Q: What does RPBE on rescaled rev-vdW-DF2 geometries give for a single substitutional I impurity in the surface plane of Ru(0001) (iodine relaxes away from the ideal site) (remark: the same calculation in rev-vdW-DF2 missed its lab check on pure metals)?
A: The I-for-Ru substitutional energy with μ(I) = E(HI, gas) − ½E(H2, gas) and μ(Ru) = E(solid Ru) per atom is -0.40 eV and the energy of segregation from the corresponding site 4.2 Å deep to this site (negative if favorable) is -4.59 eV.